DFT results

* Cu2InGaO4 in C2/m, No. 12: r2SCAN+D3(BJ)-ATM mean electron mass 0.48 m_e
* KScZr2O6 in Pmm2, No. 25, at 12 GPa: PBEsol mean electron mass 0.72 m_e
* alpha-aluminum phosphate: rSCAN mean electron mass 0.51 m_e
* Hf4SO7 in P1, No. 1, -1% uniaxial strain along [010]: PBE (remark: doubtful) mean electron mass 1.08 m_e
* Ag3IBr2 in P-3m1, No. 164: RPBE mean electron mass 0.20 m_e
* LaLuAl2O6 in I-42m, No. 121, -1.2% biaxial strain in the (100) plane: PBEsol mean electron mass 0.70 m_e
* BaPbZr2O6 in Pmm2, No. 25: PBEsol+U mean electron mass 0.68 m_e
* Mo2Se3Te in P3m1, -2.4% biaxial strain in the (0001) plane: PBE+D3(BJ) mean electron mass 0.44 m_e